Calculated properties

A neutral P vacancy (next to 1 Al and 3 In) in InAl5N3P3 (P3m1) (48-atom cell) was studied in PBEsol, where its electronic DOS in a window of about ±0.4 eV centered on the Fermi energy equals 0.112 states/eV per atom. Within HSE06+D3(BJ), an isolated sheet of Sn4PtS5Se5 (Cm, No. 8) (2 monolayers) (remark: doubtful) is found to have an IP of 6.53 eV.